| Crystal | Symmetry | Functional | Calculated VBM–CBM gap [eV] |
|---|---|---|---|
| Li3Y3MnS8 | R-3m | hybrid DFT (HSE06) | 1.2 |
| LaBeThN3 | P21/m | hybrid DFT (HSE06) | 1.3 |
| CaBiSe2F | P4/nmm | hybrid DFT (HSE06) | 1.0 |
| AlTi4S8 | F-43m | DFT (r2SCAN) | 0.0 |